crystal, system, theory, remark, change in s-orbital occupation in the atomic sphere relative to the same atom in the defect-free structure
amorphous In-Ga-Zn-O (In:Ga:Zn = 1:2:1), "Zn atom (with a share of the trapped electrons; neighbours O at 1.94, 1.96 and 2.12 Å; nearest metal In at 2.57 Å; 2.65 Å from the defect) at interstitial H (charge -1; as a hydroxyl; nearest metals Ga at 2.5 Å, Ga at 2.6 Å, Zn at 2.6 Å, In at 2.8 Å and Ga at 2.8 Å)", r²SCAN, "a learned potential made the glass; it may ionize in a larger cell; metals trap two of the electrons, and in HSE06 such forms are almost never as stable as charge +1", 0.06
InGaZnO₄ in the amorphous state, "Zn atom (with a share of the trapped electrons; neighbours O at 1.98, 2.01 and 2.04 Å; nearest metal Ga at 2.82 Å; 1.65 Å from the defect) at an O vacancy (charge 0; the missing O was bonded to 2 Ga and 1 Zn; nearest metals Ga at 1.6 Å, Zn at 1.6 Å, Ga at 1.7 Å, Zn at 3.1 Å and In at 3.3 Å)", r²SCAN, a learned potential made the glass, 0.03
amorphous In-Ga-Zn oxide (In:Ga:Zn = 5:1:6), "In atom (with a share of the trapped electrons; neighbours O at 2.18, 2.19 and 2.21 Å; nearest metal Zn at 2.62 Å; 5.62 Å from the defect) at interstitial H (charge -1; as a hydroxyl; nearest metals Zn at 2.3 Å, Zn at 2.3 Å, Zn at 2.5 Å, In at 2.6 Å and Ga at 2.7 Å)", r²SCAN, "a learned potential made the glass; it may ionize in a larger cell; metals trap two of the electrons, and in HSE06 such forms are almost never as stable as charge +1; includes a lasting rearrangement of the glass", 0.22
amorphous In-Ga-Zn-O (In:Ga:Zn = 2:1:1), "In atom (with a share of the trapped electrons; neighbours O at 2.10, 2.15, 2.15 and 2.18 Å; nearest metal In at 2.91 Å; 1.9 Å from the defect) at an O vacancy (charge 0; the missing O was bonded to 4 In; nearest metals In at 1.9 Å, In at 2.2 Å, In at 2.6 Å, In at 2.7 Å and Zn at 3.2 Å)", r²SCAN, a learned potential made the glass, 0.07
amorphous In-Zn oxide (In:Zn = 1:3), "Zn atom (with a share of the trapped electrons; neighbours O at 1.96, 2.02 and 2.13 Å; nearest metal Zn at 2.54 Å; 1.44 Å from the defect) at an O vacancy (charge 0; the missing O was bonded to 1 In and 3 Zn; nearest metals Zn at 1.4 Å, Zn at 1.8 Å, In at 2.0 Å, Zn at 2.5 Å and Zn at 3.1 Å)", r²SCAN, a learned potential made the glass; the structure isn't a minimum in HSE06, 0.04
amorphous In-Ga-Zn-O (In:Ga:Zn = 1:4:1), "Ga atom (with a share of the trapped electrons; neighbours O at 1.86 and 1.94 Å; H at 2.15 Å; nearest metal Zn at 2.40 Å; 2.15 Å from the defect) at an O vacancy holding one H (charge -1; as H on metal; the missing O was bonded to 3 Ga; nearest metals Ga at 1.8 Å, Ga at 2.2 Å, Ga at 2.4 Å, Ga at 2.8 Å and Zn at 3.2 Å)", r²SCAN, "a learned potential made the glass; it may ionize in a larger cell; metals trap two of the electrons, and in HSE06 such forms are almost never as stable as charge +1", 0.27
amorphous In-Ga-Zn-O (In:Ga:Zn = 2:1:2), "Ga atom (with a share of the trapped electrons; neighbours O at 1.88, 1.97, 2.16 and 2.35 Å; nearest metal Zn at 2.65 Å; 1.62 Å from the defect) at an O vacancy (charge 0; the missing O was bonded to 1 In, 1 Ga and 1 Zn; nearest metals Ga at 1.6 Å, Zn at 1.6 Å, In at 2.0 Å, In at 3.5 Å and Ga at 3.6 Å)", r²SCAN, a learned potential made the glass, 0.10
In₂O₃ in the amorphous state, "In atom (with a share of the trapped electrons; neighbours O at 2.08, 2.13, 2.17 and 2.59 Å; nearest metal In at 2.89 Å; 1.43 Å from the defect) at an O vacancy holding one H (charge -1; as H on metal; the missing O was bonded to 3 In; nearest metals In at 1.4 Å, In at 1.9 Å, In at 2.3 Å, In at 3.1 Å and In at 3.8 Å)", r²SCAN, "a learned potential made the glass; metals trap two of the electrons, and in HSE06 such forms are almost never as stable as charge +1", 0.10
"gallium zinc oxide (amorphous, 1 Ga per 2 Zn)", "Ga atom (with a share of the trapped electrons; neighbours O at 1.89, 1.89 and 1.98 Å; nearest metal Zn at 2.38 Å; 2.68 Å from the defect) at interstitial H (charge -1; as a hydroxyl; nearest metals Ga at 2.3 Å, Zn at 2.4 Å, Ga at 2.7 Å, Ga at 2.8 Å and Zn at 2.9 Å)", r²SCAN, "a learned potential made the glass; metals trap two of the electrons, and in HSE06 such forms are almost never as stable as charge +1", 0.11
amorphous In-Ga-Zn-O (In:Ga:Zn = 3:1:2), "In atom (with a share of the trapped electrons; neighbours O at 2.15, 2.27, 2.36 and 2.39 Å; nearest metal Zn at 2.91 Å; 2.65 Å from the defect) at interstitial H (charge -1; as a hydroxyl; nearest metals Zn at 2.3 Å, Zn at 2.5 Å, In at 2.6 Å, In at 2.6 Å and In at 2.9 Å)", r²SCAN, "a learned potential made the glass; it may ionize in a larger cell; metals trap two of the electrons, and in HSE06 such forms are almost never as stable as charge +1", 0.17
amorphous In-Ga-Zn-O (In:Ga:Zn = 1:1:2), "In atom (with a share of the trapped electrons; neighbours O at 2.14, 2.15 and 2.26 Å; nearest metal Zn at 2.53 Å; 2.33 Å from the defect) at an O vacancy holding one H (charge -1; as H on metal; the missing O was bonded to 1 In, 1 Ga and 2 Zn; nearest metals Zn at 2.1 Å, In at 2.3 Å, Zn at 2.3 Å, Ga at 2.5 Å and Ga at 3.4 Å)", r²SCAN, "a learned potential made the glass; metals trap two of the electrons, and in HSE06 such forms are almost never as stable as charge +1; includes a lasting rearrangement of the glass", 0.21
amorphous In-Ga-Zn-O (In:Ga:Zn = 1:3:6), "Zn atom (with a share of the trapped electrons; neighbours O at 1.94, 1.94 and 2.37 Å; nearest metal Ga at 2.36 Å; 1.82 Å from the defect) at an O vacancy holding one H (charge -1; as H on metal; the missing O was bonded to 2 Ga and 2 Zn; nearest metals Ga at 1.3 Å, Zn at 1.8 Å, Zn at 2.0 Å, Zn at 3.1 Å and Ga at 3.6 Å)", r²SCAN, "a learned potential made the glass; metals trap two of the electrons, and in HSE06 such forms are almost never as stable as charge +1; includes a lasting rearrangement of the glass", 0.08
amorphous In-Ga-Zn-O (In:Ga:Zn = 5:1:3), "In atom (with a share of the trapped electrons; neighbours O at 2.12, 2.14, 2.25 and 2.32 Å; nearest metal Zn at 2.62 Å; 3.66 Å from the defect) at interstitial H (charge -1; as a hydroxyl; nearest metals Zn at 2.4 Å, In at 2.6 Å, Zn at 2.6 Å, In at 2.7 Å and Zn at 2.9 Å)", r²SCAN, "a learned potential made the glass; it may ionize in a larger cell; metals trap two of the electrons, and in HSE06 such forms are almost never as stable as charge +1; includes a lasting rearrangement of the glass", 0.13
amorphous In-Ga-Zn oxide (In:Ga:Zn = 4:2:3), "In atom (with a share of the trapped electrons; neighbours O at 2.12, 2.23 and 2.30 Å; nearest metal In at 2.99 Å; 3.58 Å from the defect) at an O vacancy holding one H (charge -1; as H on metal; the missing O was bonded to 1 In, 1 Ga and 2 Zn; nearest metals Ga at 1.7 Å, Zn at 2.1 Å, In at 2.5 Å, Zn at 2.9 Å and Zn at 3.5 Å)", r²SCAN, "a learned potential made the glass; it may ionize in a larger cell; metals trap two of the electrons, and in HSE06 such forms are almost never as stable as charge +1", 0.23
"indium gallium oxide (amorphous, 3 In per 1 Ga)", "In atom (with a share of the trapped electrons; neighbours O at 2.04, 2.11 and 2.16 Å; nearest metal In at 2.84 Å; 3.18 Å from the defect) at interstitial H (charge -1; as a hydroxyl; nearest metals In at 2.6 Å, In at 2.6 Å, In at 2.7 Å, Ga at 2.8 Å and Ga at 2.9 Å)", r²SCAN, "a learned potential made the glass; it may ionize in a larger cell; metals trap two of the electrons, and in HSE06 such forms are almost never as stable as charge +1", 0.14
Ga₂O₃ in the amorphous state, "Ga atom (with a share of the trapped electrons; neighbours O at 1.91, 1.93 and 2.10 Å; nearest metal Ga at 2.48 Å; 3.69 Å from the defect) at interstitial H (charge -1; as a hydroxyl; nearest metals Ga at 2.4 Å, Ga at 2.7 Å, Ga at 3.6 Å, Ga at 3.7 Å and Ga at 3.7 Å)", r²SCAN, "a learned potential made the glass; metals trap two of the electrons, and in HSE06 such forms are almost never as stable as charge +1", 0.18